Within DFT-r2SCAN, (S4)(AsF6)2 in #12 is found to have a volume of 16.4 Å³/atom.
Within r²SCANh, KTi3Cl6 in P-31m is found to have a volume of 25.8 Å³/atom.